Formula	Symmetry	Case	Method	Result
Ba$_{3}$ThTe$_{7}$	Imm2	temperature: 300, carriers: electrons, doping: 19	strained cells' stresses (r2SCAN+rVV10)	longitudinal modulus, as AMSET was given it 56 GPa
Na$_{2}$TiGeO$_{5}$	P4/nmm	-	phonons at Γ and the response to a field (r2SCAN)	static permittivity, as AMSET was given it 10.7; polar phonon's effective energy 53 meV
C15 HfNi2	Fd-3m	-	DFT-r2SCAN	bulk modulus 195 GPa
V$_{6}$MoMn	P4/mmm	-	r2SCAN, from the optical spectrum	plasma energy of the free electrons 5.32 eV
MnGeO$_{3}$	C2/c	-	r2SCAN+U	energy of formation -2.0 eV per atom
NbNiAs	Pnma	-	DFT-r2SCAN	net moment 0.0 μB per atom
ZnMo2O7	P21	-	TASK	computed excess of the least direct gap over the band gap in TASK 0.00 eV
alpha-ZnCl$_{2}$	-	gap: G0W0, wavelength: 1310, height: 262	MPB, on r2SCAN with the gap of G0W0@r2SCAN	least pitch of two waveguides at 1310 nm 3666 nm